Q: What does PBEsol ΔSCF on r2SCAN+rVV10 geometries give for an F atom (bonded to 3 In of the surface) of reacted WF6 (split into F5W (on In and O) and F (on In)) on clean (111) facet of bixbyite-structured In2O3 (coverage 0.56 per nm²) (remark: its lab check passed, but had no case like this; other products may be lower)?
A: The core-level F 1s binding energy (from the vacuum level of the adsorbate-free surface, calibrated to one measured line) is 689.58 eV.

Q: What does RPBE ΔSCF on r2SCAN+rVV10 geometries give for an F atom (bonded to W; F-W 1.87 Å) of intact adsorbed WF6 on bare W(110) (coverage 0.88 per nm²) (remark: its lab check passed, but had no case like this; at best metastable, as a reacted form is lower; a charge-transfer final state, so the main line may lie higher)?
A: The core-level F 1s binding energy (from the Fermi level, calibrated to one measured line) is 683.92 eV.

Task: estimate the PBEsol ΔSCF on r2SCAN+rVV10 geometries result for an F atom (in F5W; bonded to W) of the adsorbed product of the step O-H* + WF6 → O-WF5* + HF on non-crystalline Al2O3 carrying 7.2 OH per nm² of surface (coverage 0.90 per nm²) (remark: its lab check passed, but had no case like this; one small patch, and a learned potential made the glass; the surface is metastable, as it has a lower form; the product may have lower forms; less sure, as electrons probably drifted into a level that the hole pulls down).
Answer: core-level F 1s binding energy (from the vacuum level of the adsorbate-free surface, calibrated to one measured line) 690.33 eV

Task: estimate the r2SCAN ΔSCF on r2SCAN+rVV10 geometries result for an F atom (bonded to Ti of the surface; one of 3 alike) of reacted SF4 (split into S (on Si and Ti), 3 × F (on Ti) and F (on Si and Ti)) on bare C54-TiSi2(001) (coverage 0.64 per nm²) (remark: its lab check passed, but had no case like this; the thin slab distorts; the surface is metastable, as it has a lower form; other products may be lower).
Answer: core-level F 1s binding energy (from the Fermi level, calibrated to one measured line) 683.70 eV

Task: estimate the r2SCAN ΔSCF on r2SCAN+rVV10 geometries result for an F atom (bonded to Ta, and to Hf of the surface; F-Ta 2.05 Å, F-surface Hf 2.15 Å) of intact adsorbed TaF5 on non-crystalline HfO2 carrying 6.7 OH per nm² of surface (coverage 0.84 per nm²) (remark: its lab check passed, but had no case like this; one small patch, and a learned potential made the glass).
Answer: core-level F 1s binding energy (from the vacuum level of the adsorbate-free surface, calibrated to one measured line) 690.41 eV

Q: What does r2SCAN ΔSCF on HSE06 geometries give for an added F atom (bonded to 1 Si at 1.67 Å and 1 Hf at 2.66 Å with an angle of 119°; 0.5 Å into the amorphous HfO2 from the interface) at an O vacancy with added F (charge +1; 0.5 Å into the amorphous HfO2 from the interface) in a stack of (001)Si/HfO2 structure (remark: atoms' shifts narrowly missed their lab check; one small model of the interface)?
A: The core-level F 1s binding energy (from the valence band maximum of Si, calibrated to one measured line) is 686.35 eV.